compound & space group & system & theory & result \\
\hline
KMg$_2$Zn$_2$Bi$_3$ & R$\bar{3}$m & - & r2SCAN meta-GGA & ρ$_{calc}$ 5.820 g/cm^3; ⟨d$_{NN}$⟩ 2.905 angstrom; a-axis length 4.626 angstrom; cell parameter along the c axis 39.05 angstrom; mean nearest-neighbour (NN) distance of magnesium for a coordination number of 4 2.917 angstrom; mean nearest-neighbour (NN) distance of zinc for a coordination number of 4 2.914 angstrom \\
VRh4Pt4 & I4/mmm & - & r2SCAN meta-GGA & calculated energy gap 0.00 eV \\
(100)-oriented SrRhCoAs$_2$ surface & I$\bar{4}$m2 & 5.9 Å thick film & PBEsol+DMFT & largest long-lived d-shell local moment in the paramagnetic state 0.358 μ_B; largest instantaneous d-shell moment m$_{inst}$ 1.452 μ_B; m*/m$_{band}$ 1.254 \\
CaIrO3-type MgSiO$_3$ & - & Sc substitutional on Mg (ScMg), 1 out of 6 & r2SCAN meta-GGA & total spin magnetic moment of the cell 1 μ_B; largest local spin magnetic moment μ$_{spin}$ 0.577 μ_B \\